Simulation summary

Task: estimate the AM05 result for a neutral missing O atom in monoclinic Sr₆Sn₂O [P2₁/c, No. 14] (calculated in a cell of 36 atoms).
Answer: calculated HOMO-LUMO energy gap ΔE_HL 0.016 eV

Task: estimate the PBEsol result for monoclinic In₄Al₄As₅Sb₃ [Cm, No. 8] (remark: doubtful: it relaxed to a cell whose proportions differ from the given one's by over 8%).
Answer: calculated HOMO-LUMO energy gap ΔE_HL 0.021 eV

Q: What does HSE06 give for Ir substituting for Si in Mg2SiO4 [Fd-3m] (1 in 4)?
A: The calculated HOMO-LUMO energy gap ΔE_HL is 1.879 eV, the M_tot per cell is 1 μ_B and the maximum atom-resolved spin moment is 0.514 μ_B.

Task: estimate the DD-r²SCANH result for a neutral Sb-on-Sr antisite defect in orthorhombic SrSbO₂Cl [Cmcm, No. 63] (calculated in a cell of 30 atoms).
Answer: calculated HOMO-LUMO energy gap ΔE_HL 2.401 eV, M_tot per cell 1 μ_B and maximum atom-resolved spin moment 0.499 μ_B

Q: What does HSE06 give for a neutral N-on-C antisite defect in cubic Cs₂FeNiC₆N₆ [Fm3̄m, No. 225] (calculated in a cell of 32 atoms)?
A: The calculated HOMO-LUMO energy gap ΔE_HL is 2.855 eV, the M_tot per cell is 3 μ_B and the maximum atom-resolved spin moment is 1.727 μ_B.

Task: estimate the HSE12s result for a neutral O vacancy (site 3 of 4) in Cs2V5O13 [I4mm] (40-atom cell).
Answer: calculated HOMO-LUMO energy gap ΔE_HL 2.722 eV, M_tot per cell 4 μ_B and maximum atom-resolved spin moment 1.376 μ_B

Task: estimate the r²SCAN+D4 result for a neutral P vacancy (site 6 of 6) in InGaAl4P6 [P3m1] (36-atom cell).
Answer: calculated HOMO-LUMO energy gap ΔE_HL 0.000 eV

Task: estimate the HSE06 result for tetragonal LiCaUF₈ [I4̄, No. 82].
Answer: calculated HOMO-LUMO energy gap ΔE_HL 3.480 eV and maximum atom-resolved spin moment 0.865 μ_B

Task: estimate the WC result for trigonal Al₄GaB₇P₁₂ [P3m1, No. 156] (dopants far apart).
Answer: calculated HOMO-LUMO energy gap ΔE_HL 0.166 eV

Task: estimate the PBEsol result for Zn incorporated on the Ga sublattice in tetragonal In₂GaAlSb₄ [P4̄m2, No. 115] (1 of 4 replaced).
Answer: calculated HOMO-LUMO energy gap ΔE_HL 0.000 eV

Task: estimate the HSE06 result for a neutral Ge interstitial in SnGeSi6 [P3m1] (32-atom cell).
Answer: calculated HOMO-LUMO energy gap ΔE_HL 0.000 eV

Q: What does vdW-DF-cx give for Cd incorporated on the Ru sublattice in orthorhombic RuAl₂ [Fddd, No. 70] (1 of 8 replaced)?
A: The calculated HOMO-LUMO energy gap ΔE_HL is 0.000 eV.

Task: estimate the PBEsol result for the neutral C self-interstitial in monoclinic RbC₃O₃ [C2/m, No. 12] (calculated in a cell of 28 atoms).
Answer: calculated HOMO-LUMO energy gap ΔE_HL 0.378 eV

Task: estimate the LDA result for a neutral Hg-on-Te antisite (site 3 of 4) in Hg2ZnSTe2 [Cm] (36-atom cell).
Answer: calculated HOMO-LUMO energy gap ΔE_HL 0.000 eV

Q: What does r2SCAN give for As incorporated on the N sublattice in rhombohedral Ga₃AlN₃P [R3m, No. 160] (16.7% As-doped)?
A: The calculated HOMO-LUMO energy gap ΔE_HL is 0.000 eV.

Q: What does PBEsol give for a 2D form of AuCoF₆?
A: The calculated HOMO-LUMO energy gap ΔE_HL is 0.603 eV.

Task: estimate the PBEsol result for a neutral In-on-Ga antisite defect (site 3 of 3) in trigonal In₃Ga₃AsSb₅ [P3m1, No. 156] (calculated in a cell of 36 atoms).
Answer: calculated HOMO-LUMO energy gap ΔE_HL 0.000 eV

Task: estimate the PBEsol result for double perovskite Sr₂CoTeO₆.
Answer: calculated HOMO-LUMO energy gap ΔE_HL 0.134 eV

Q: What does PBEsol give for HgZn4SeTe4 [R3m]?
A: The calculated HOMO-LUMO energy gap ΔE_HL is 0.000 eV.

Task: estimate the HSE06 result for a neutral missing Si atom (next to 1 C) in orthorhombic Si₃CGe₂ [C222₁, No. 20] (calculated in a cell of 24 atoms).
Answer: calculated HOMO-LUMO energy gap ΔE_HL 0.000 eV

Q: What does LDA give for triclinic Sn₄Ge₉Si₃ [P1, No. 1]?
A: The calculated HOMO-LUMO energy gap ΔE_HL is 0.042 eV.

Task: estimate the PBEsol result for hexagonal CaSb [P6̄2m, No. 189].
Answer: calculated HOMO-LUMO energy gap ΔE_HL 0.000 eV

Q: What does HSE06 give for Zn incorporated on the Cd sublattice in monoclinic Ag₂CdSnSTe₃ [Cm, No. 8] (1 of 4 replaced)?
A: The calculated HOMO-LUMO energy gap ΔE_HL is 0.593 eV.

Task: estimate the LDA+U result for Ru incorporated on the Ga sublattice in α-CuGaO₂ (14.3% Ru-doped).
Answer: calculated HOMO-LUMO energy gap ΔE_HL 0.000 eV

Q: What does AM05 give for a neutral missing Ga atom (site 7 of 7) in monoclinic Ga₇P₃Sb₄ [Cm, No. 8] (calculated in a cell of 42 atoms)?
A: The calculated HOMO-LUMO energy gap ΔE_HL is 0.000 eV.

Q: What does LDA give for a neutral missing As atom (next to 2 B and 2 Ga) in orthorhombic Ga₃B₂As₅ [Imm2, No. 44] (calculated in a cell of 50 atoms) (remark: doubtful: the moment doesn't fit the electron count, so bands are partly filled on this k-mesh)?
A: The calculated HOMO-LUMO energy gap ΔE_HL is 0.000 eV.

Task: estimate the vdW-DF3-opt1 result for Hf substituting for Sc (14-fold site) in Sc2Pd [Fd-3m] (1 in 16).
Answer: calculated HOMO-LUMO energy gap ΔE_HL 0.000 eV

Task: estimate the HSEsol result for Sn incorporated on the Ga sublattice in rhombohedral In₃GaTeSe₃ [R3m, No. 160] (1 of 4 replaced).
Answer: calculated HOMO-LUMO energy gap ΔE_HL 0.000 eV

Task: estimate the HSE06 result for Br incorporated on the Te sublattice (site 2 of 2) in trigonal WMoS₂Te₂ [P3̄m1, No. 164] (6.25% Br-doped).
Answer: calculated HOMO-LUMO energy gap ΔE_HL 0.000 eV

Task: estimate the r2SCAN result for Si incorporated on the C sublattice (4-fold site) in rhombohedral Al₆C₃N₂ [R3̄m, No. 166] (1 of 12 replaced).
Answer: calculated HOMO-LUMO energy gap ΔE_HL 0.000 eV

Task: estimate the HSE06+D3(BJ) result for a neutral Sn-on-S antisite defect (site 2 of 5) in monoclinic Hf₂Sn₂S₅Se₃ [Pm, No. 6] (calculated in a cell of 24 atoms) (remark: doubtful: the cells may differ in a second way, such as a distortion that only some of them made, so their differences needn't come from the stated change).
Answer: calculated HOMO-LUMO energy gap ΔE_HL 0.000 eV

Q: What does HSE06+D3(BJ) give for Na substituting for As (3-fold site) in α-As2Te3 [C2/m] (1 in 12)?
A: The calculated HOMO-LUMO energy gap ΔE_HL is 0.000 eV.